Computed values

monoclinic ZrHfO4 (P2/c); PBEsol; volumetric mass density 6.571 g/cm³; mean nearest-neighbour distance 2.057 angstrom; a-axis length 5.648 angstrom; unit-cell parameter b 5.648 angstrom; cell length c 5.993 angstrom; lattice angle β of the conventional cell 118.1 degrees
HfTiSe4 (I-4m2); PBE; volumetric mass density 5.954 g/cm³; mean nearest-neighbour distance 2.581 angstrom; a-axis length 5.223 angstrom; cell length c 11.09 angstrom; average Se-site bond length (3 nearest neighbors) 2.610 angstrom
rhombohedral PdNi (R-3m); PBE; volumetric mass density 10.27 g/cm³; mean nearest-neighbour distance 2.628 angstrom; a-axis length 2.698 angstrom; cell length c 12.70 angstrom; shortest interatomic distance involving Pd 2.628 angstrom
cubic CoAg (Pm-3m); PBEsol; volumetric mass density 10.13 g/cm³; mean nearest-neighbour distance 2.609 angstrom; a-axis length 3.013 angstrom; average Ag-site bond length (8 nearest neighbors) 2.609 angstrom
cubic Pb2TiSnO6 (Fm-3m), +2% uniaxial strain along [001]; PBE; volumetric mass density 8.420 g/cm³; mean nearest-neighbour distance 2.159 angstrom; shortest Sn–X distance (X in the first shell) 2.063 angstrom; maximum distance from Sn to its first-shell neighbors 2.107 angstrom; average lateral strain -0.556 %
MgAg2SiTe4 (Fmm2); PBEsol; volumetric mass density 5.307 g/cm³; mean nearest-neighbour distance 2.625 angstrom
trigonal Ta2ReMoSe8 (P3m1); PBE+D3(BJ); volumetric mass density 8.640 g/cm³; mean nearest-neighbour distance 2.556 angstrom; a-axis length 3.369 angstrom; cell length c 24.95 angstrom; average Re-site bond length (6 nearest neighbors) 2.517 angstrom
A15 V3Sn (Pm-3n), +1.5% biaxial strain in the (001) plane; PBE; volumetric mass density 7.284 g/cm³; mean nearest-neighbour distance 2.512 angstrom; shortest V–X distance (X in the first shell) 2.421 angstrom; maximum distance from V to its first-shell neighbors 3.089 angstrom; out-of-plane strain normal to (001) -1.712 %
tetragonal CeB5C (P4mm); PBE; volumetric mass density 5.130 g/cm³; mean nearest-neighbour distance 1.785 angstrom; a-axis length 4.129 angstrom; cell length c 3.915 angstrom; average Ce-site bond length (24 nearest neighbors) 2.981 angstrom
γ-copper(I) bromide; PBE; volumetric mass density 5.077 g/cm³; mean nearest-neighbour distance 2.479 angstrom; a-axis length 5.725 angstrom; average Br-site bond length (4 nearest neighbors) 2.479 angstrom [experiment: density 5.05 g/cm³, a = 5.69 Å (γ, cubic)]
rhombohedral yttrium chromite (R-3c); PBE; volumetric mass density 5.662 g/cm³; mean nearest-neighbour distance 2.024 angstrom; a-axis length 5.470 angstrom; cell length c 12.83 angstrom; average Y-site bond length (3 nearest neighbors) 2.222 angstrom [experiment: YCrO3 (perovskite, Pnma): density 5.746 g/cm³ (from unit-cell volume)]
orthorhombic Ga3N2As (Imm2); PBE; volumetric mass density 5.744 g/cm³; mean nearest-neighbour distance 2.061 angstrom; a-axis length 3.482 angstrom; unit-cell parameter b 10.51 angstrom; cell length c 4.930 angstrom; average N-site bond length (4 nearest neighbors) 2.029 angstrom
rhombohedral Sn6GePb9 (R3m); PBE; volumetric mass density 6.882 g/cm³; mean nearest-neighbour distance 2.918 angstrom; a-axis length 4.823 angstrom; cell length c 95.22 angstrom; average Pb-site bond length (4 nearest neighbors) 2.992 angstrom
lacunar spinel Mo4GaSe8, -1.2% biaxial strain in the (110) plane; PBEsol; volumetric mass density 7.031 g/cm³; mean nearest-neighbour distance 2.432 angstrom; shortest Mo–X distance (X in the first shell) 2.448 angstrom; maximum distance from Mo to its first-shell neighbors 2.939 angstrom; out-of-plane strain normal to (110) 1.361 %
orthorhombic TiZr (Pmmn); PBEsol; volumetric mass density 5.874 g/cm³; mean nearest-neighbour distance 2.984 angstrom; a-axis length 3.051 angstrom; unit-cell parameter b 4.878 angstrom; cell length c 5.285 angstrom; average Zr-site bond length (12 nearest neighbors) 3.038 angstrom
rhombohedral Ga2PAs (R3m); LDA; volumetric mass density 4.906 g/cm³; mean nearest-neighbour distance 2.363 angstrom; a-axis length 3.888 angstrom; cell length c 38.06 angstrom; average Ga-site bond length (4 nearest neighbors) 2.381 angstrom